transition-state theory on r²SCAN+rVV10 gives tetrakis(tert-butoxo)hafnium adsorbed on a full inhibitor layer of bis(dimethylamino)dimethylsilane (bound by SiMe2(NMe2)2 → SiC6H17N2* + ½ H2; 1.9 per nm²), less one molecule per cell, on bare Ru(0001) (1.57 nm² cell, gas at 10 Pa) (remark: not checked against measurements; with estimated vibrations) a log10 of the equilibrium fractional coverage by the intact molecule at 250 °C, ignoring reactions of -4.1.
transition-state theory on rev-vdW-DF2//r²SCAN+rVV10 gives (dimethylamino)trimethylsilane adsorbed on bare (110) face of molybdenum (1.12 nm² cell, gas at 10 Pa) (remark: this method missed its lab check on desorption) a log10 of the equilibrium fractional coverage by the intact molecule at 250 °C, ignoring reactions of -4.0.
transition-state theory on r²SCAN+rVV10 gives (cyclopentadienyl)tris(dimethylamido)hafnium adsorbed on a full inhibitor layer of 1,2,4-triazole (bound by triazole + OH* → C2H2N3* + H2O; 3.4 per nm²), less one molecule per cell, on amorphous SiO₂ with 4.1 OH/nm² (1.45 nm² cell, gas at 10 Pa) (remark: not checked against measurements; one patch of a glass that a learned potential made; the slab has a lower form; with estimated vibrations) a log10 of the equilibrium fractional coverage by the intact molecule at 250 °C, ignoring reactions of -7.2.
transition-state theory on optB88-vdW//r²SCAN+rVV10 gives MoO2Cl2 adsorbed on a full inhibitor layer of butyltrihydroxysilane (bound by Si(nBu)(OH)3 + NH2* → SiC4H11O3* + NH3; 3.4 per nm²) on a-Si₃N₄ with an areal density of 4.3 per nm² for NH₂ and 4.3 per nm² for NH (1.16 nm² cell, gas at 10 Pa) (remark: not checked against measurements; one patch of a glass that a learned potential made; the slab has a lower form; with estimated vibrations) a log10 of the equilibrium fractional coverage by the intact molecule at 400 °C, ignoring reactions of -9.5.
transition-state theory on r²SCAN+rVV10 gives tricarbonyl(2,3-dimethylbutadiene)ruthenium adsorbed on a full inhibitor layer of ethanol (bound by EtOH → C2H5O* + ½ H2; 4.7 per nm²), less one molecule per cell, on bare (111) face of copper (1.48 nm² cell, gas at 10 Pa) (remark: not checked against measurements; with estimated vibrations) a log10 of the equilibrium fractional coverage by the intact molecule at 250 °C, ignoring reactions of -8.4.
transition-state theory on r²SCAN+rVV10 gives tricarbonyl(trimethylenemethane)ruthenium adsorbed on a full inhibitor layer of butylphosphonic acid (bound by BuPO3H2 → PC4H10O3* + ½ H2; 5.4 per nm²) on bare (110) face of tungsten (1.48 nm² cell, gas at 10 Pa) (remark: not checked against measurements; with estimated vibrations) a log10 of the equilibrium fractional coverage by the intact molecule at 250 °C, ignoring reactions of -9.8.
transition-state theory on ωB97M-V//r²SCAN+rVV10 predicts that methoxo(methyl)bis(methylcyclopentadienyl)hafnium adsorbed on a full inhibitor layer of bis(dimethylamino)dimethylsilane (bound by SiMe2(NMe2)2 + H* → SiC4H12N* + C2H7N; 1.7 per nm²) on amorphous HfO₂ with 6.7 OH/nm² (1.19 nm² cell, gas at 10 Pa) (remark: not checked against measurements; one patch of a glass that a learned potential made; with estimated vibrations) has a log10 of the equilibrium fractional coverage by the intact molecule at 250 °C, ignoring reactions of -7.5.
transition-state theory on r²SCAN+rVV10 predicts that acetone adsorbed on clean (100)-oriented TiN surface (1.16 nm² cell, gas at 10 Pa) (remark: not checked against measurements) has a log10 of the equilibrium fractional coverage by the intact molecule at 250 °C, ignoring reactions of -2.1.
transition-state theory on r²SCAN+rVV10 predicts that MoO2Cl2 adsorbed on a full inhibitor layer of pivalic acid (bound by tBuCOOH + OH* → C5H9O2* + H2O; 3.6 per nm²) on amorphous Al₂O₃ with 7.2 OH/nm² (1.11 nm² cell, gas at 10 Pa) (remark: not checked against measurements; one patch of a glass that a learned potential made; the slab has a lower form; with estimated vibrations) has a log10 of the equilibrium fractional coverage by the intact molecule at 400 °C, ignoring reactions of -10.9.